r²SCAN gives recoil-free γ-ray resonance absorption by gold-197 in Ag₂AuBi [Cmcm] a quadrupole splitting (QS) at the Au site of -0.96 mm/s, an EFG V_zz (Au) of -8.77 ×10²¹ V/m² and an asymmetry parameter η of the Au EFG tensor of 0.47.
r²SCAN gives BaAuAlSn₂ [I4mm] a size of the Au NMR quadrupolar coupling C_Q of 135 MHz and a max. NQR freq. (Au) of 67.7 MHz.
r²SCAN gives recoil-free γ-ray resonance absorption by iridium-193 in DyIrSi₃ [I4mm] a quadrupole splitting (QS) at the Ir site of -1.49 mm/s, an EFG V_zz (Ir) of -9.64 ×10²¹ V/m² and an asymmetry parameter η of the Ir EFG tensor of 0.00.
r²SCAN predicts that CoNiPd₄ [C2/m] has a size of the Ni NMR quadrupolar coupling C_Q of 5.68 MHz and a max. NQR freq. (Ni) of 3.07 MHz.
r2SCAN+U gives NaCuPtO4 [C2/m] a magnetic moment of 0.00 μB per atom.
r2SCAN+rVV10 gives recoil-free γ-ray resonance absorption by gold-197 in C₁₀H₁₅AuClOP [P1̄] a quadrupole splitting (QS) at the Au site of -5.72 mm/s, an EFG V_zz (Au) of -53.8 ×10²¹ V/m² and an asymmetry parameter η of the Au EFG tensor of 0.15.
HSE gives LiTl2MnCl6 [P-3m1] a calculated band gap E_g of 0.89 eV.
r2SCAN+rVV10 gives RbHgScCl6 [P-31c] a size of the Hg NMR quadrupolar coupling C_Q of 18.3 MHz and a max. NQR freq. (Hg) of 9.13 MHz.
r2SCAN + SOC predicts that TiNbFe₂ [P4/mmm] has a Ti orbital magnetic moment (spin quantization axis along c) of -0.018 Bohr magnetons, a Nb orbital magnetic moment (spin quantization axis along c) of -0.017 Bohr magnetons, a Fe orbital magnetic moment (spin quantization axis along c) of 0.037 Bohr magnetons, a m_orb(Ti) for M ∥ a of -0.022 Bohr magnetons and a m_orb(Fe) for M ∥ a of 0.037 Bohr magnetons.
r2SCAN shifted to the HSE06 gap gives BaBiF₆ [P4₂/mcm] a calculated blueshift of the absorption onset from the bandgap of 0.00 eV, an energy at which direct absorption first reaches 10 per micrometre of 1.56 eV, a direct optical absorption coefficient α at λ = 589 nm of 0.00 per μm and an ideal solar cell efficiency for a 0.5 μm thick absorber with direct absorption only of 7.9 %.
r²SCAN gives TiZn5 [Immm] (remark: With all its spins parallel, the crystal lies 0.42 meV per spin above this order in r2SCAN, which is far more than in the model. So its spins don't follow the model, and none of these values can be relied on) a paramagnetic Curie–Weiss temperature of 363 K.
r²SCAN predicts that TaAgAu₂ [P4/mmm] has an EFG V_zz (Au) of -5.04 ×10²¹ V/m², an asymmetry parameter η of the Au EFG tensor of 0.00, a size of the Au NMR quadrupolar coupling C_Q of 66.7 MHz and a max. NQR freq. (Au) of 33.3 MHz.
r²SCAN predicts that PdAuGa₃ [Immm] has an EFG V_zz (Au) of -6.08 ×10²¹ V/m² and an asymmetry parameter η of the Au EFG tensor of 0.61.
r2SCAN with HSE06 band edges gives a carbon substitutional on oxygen (C_O) in In₂TeO₆ [P321] (site 6g at 0.09 0.21 0.22, in the growth that favours it most) (remark: further charges may be stable) a formation energy (charge +2, Fermi level at VBM) of -0.27 eV and a formation energy (charge +1, Fermi level at VBM) of 2.53 eV.
r2SCAN + SOC predicts that p-type conduction in Ca₃Ga₅ [Cmcm] (remark: The undoped crystal's own electrons and holes change the coefficient by 10 μV/K or more up to 10²¹ per cm³ at 300 K, up to 10²¹ at 600 K and up to 10²¹ at 900 K, and the second set's often at heavier doping and lower temperature too. Those values hang on the overlap, and on giving electrons and holes the same relaxation time. r2SCAN can close a real gap. HSE06 gives these bands no gap) has a Seebeck coefficient S at T = 300 K and doping concentration 1e+20 cm⁻³ of 4 μV K⁻¹.
HSE06 + SOC predicts that CdP2 [Pna21] has a ratio of a-axis electrical conductivity to relaxation time at 900 K without doping of 1.6e-05 ×10¹⁸ per Ω m s, a conductivity-to-relaxation-time ratio (undoped, b direction, 900 K) of 2.3e-05 ×10¹⁸ per Ω m s and a relaxation-time-normalized electrical conductivity of the undoped crystal parallel to the c axis at 900 K of 2.9e-05 ×10¹⁸ per Ω m s.
r²SCAN predicts that PtCu₂Zn₆ [P3̄m1] has an EFG V_zz (Pt) of -5.71 ×10²¹ V/m² and an asymmetry parameter η of the Pt EFG tensor of 0.00.
r²SCAN predicts that Y₂Au₂Al₃ [C2/m] has an EFG V_zz (Au) of 19.4 ×10²¹ V/m², an asymmetry parameter η of the Au EFG tensor of 0.48, a size of the Au NMR quadrupolar coupling C_Q of 256 MHz and a max. NQR freq. (Au) of 133 MHz.
r2SCAN + SOC predicts that CaMn₄Se₈ [R3̄m] has a magnetic anisotropy constant K of -0.26 MJ/m³ and a magnetocrystalline anisotropy energy of -0.13 meV per magnetic atom.
HSE predicts that an interstitial hydrogen atom (Hᵢ) in CaGa₂P₂ [P6₃/mmc] has a (0/-1) charge transition level above the VBM of 0.01 eV and a (0/-1) charge transition level below the CBM of 0.75 eV.
HSE06 + SOC gives CB electrons in Pb₃Ti₂O₇ [I4/mmm] a maximum S²σ/τ at 600 K for abs(S) ≥ 100 μV/K of 28 ×10¹⁰ W/(m K² s).
r²SCAN gives Ba₂Ni₂Al [C2/c] a C15 of 2.7 GPa.
r2SCAN + SOC predicts that Sr₈Fe₂Ru₂O₁₃ [C2/m] has a m_orb(Fe) for M ∥ b of 0.021 Bohr magnetons, a m_orb(Ru) for M ∥ b of 0.130 Bohr magnetons, an orbital moment per Fe atom for M ∥ [1 0 −0.82] of 0.019 Bohr magnetons and an orbital moment per Ru atom for M ∥ [1 0 −0.82] of 0.024 Bohr magnetons.
HSE06 + SOC predicts that CB electrons in ZnS [P3m1] has a Seebeck coefficient S at T = 300 K and doping concentration 1e+18 cm⁻³ of -286 μV K⁻¹, a Seebeck coefficient S at T = 300 K and doping concentration 1e+19 cm⁻³ of -114 μV K⁻¹ and a Seebeck coefficient S at T = 300 K and doping concentration 1e+20 cm⁻³ of -29 μV K⁻¹.
r²SCAN gives CaMnIrSi₂ [I4̄m2] a size of the Mn NMR quadrupolar coupling C_Q of 4.54 MHz, a max. NQR freq. (Mn) of 1.36 MHz, an EFG V_zz (Ir) of 4.26 ×10²¹ V/m², an asymmetry parameter η of the Ir EFG tensor of 0.00, a size of the Ir NMR quadrupolar coupling C_Q of 84.1 MHz and a max. NQR freq. (Ir) of 42.0 MHz.
r2SCAN + SOC predicts that MoFeAl₂ [P4/mmm] has a Fe orbital magnetic moment (spin quantization axis along c) of 0.047 Bohr magnetons, a m_orb(Mo) for M ∥ a of -0.006 Bohr magnetons and a m_orb(Fe) for M ∥ a of 0.046 Bohr magnetons.
r²SCAN gives Ti₄MoCo₃ [P4/mmm] a C44 of 66.1 GPa.
r2SCAN shifted to the HSE06 gap gives BaPr₂FeS₅ [I4/mcm] a real part of the refractive index at 589 nm with the electric field perpendicular to c of 2.35 and a refractive index n_c at 589 nm of 3.29.
HSE06 + SOC predicts that p-type conduction in Ba₂V₂O₇ [P1̄] (remark: The holes are so heavy that they may hop rather than move in bands, which the calculation assumes) has a largest ratio of power factor to scattering time at 300 K of 2.3 ×10¹⁰ W/(m K² s), a largest ratio of power factor to scattering time at 600 K of 2.3 ×10¹⁰ W/(m K² s) and a largest ratio of power factor to scattering time at 900 K of 2.3 ×10¹⁰ W/(m K² s).
HSE predicts that the phosphorus self-interstitial (Pᵢ) in zinc-blende InP has a 0–0 transition energy for hole capture starting from charge state 0 of 0.73 eV, a relaxation energy for hole capture in charge state 0 of 0.60 eV, an average phonon energy for hole capture in charge state 0 of 22 meV and a classical hole capture barrier (q = 0) of 0.01 eV.
HSE06 + SOC gives CB electrons in AgSc(SO₄)₂ [C2/m] a largest ratio of power factor to scattering time at 300 K of 9.6 ×10¹⁰ W/(m K² s), a largest ratio of power factor to scattering time at 600 K of 17 ×10¹⁰ W/(m K² s) and a largest ratio of power factor to scattering time at 900 K of 20 ×10¹⁰ W/(m K² s).
r2SCAN+rVV10 gives Ba6AgP2 [P-31m] an EFG V_zz (P) of 0.38 ×10²¹ V/m² and an asymmetry parameter η of the P EFG tensor of 0.00.